Computed values

[r2SCAN] Pb3Hf2SnO9 (P3m1), neutral Hf vacancy (site 1 of 2), 30-atom cell, from the pure elements: defect formation enthalpy ΔH_f = 16.41 eV